* reaction Mo(N(CH3)2)4* → Mo(N(CH3)2)3* + N(CH3)2* on Si-terminated tetragonal MoSi2(112): harmonic transition-state theory on r2SCAN+rVV10//rev-vdW-DF2 (remark: the same calculation in rev-vdW-DF2 missed its lab check on barriers; the path may rise further; the barrier may be too low, as DFT didn't follow the whole path; only an estimate, as no saddle converged) log10 of the forward rate constant in s⁻¹ (200 °C) 8.2, log10 of the forward rate constant in s⁻¹ (300 °C) 9.0, log10 of the forward rate constant in s⁻¹ (400 °C) 9.5, log10 of the backward rate constant in s⁻¹ (300 °C, per site at unit coverages) -24.9, log10 of the reaction probability per collision from the gas (300 °C) 0.0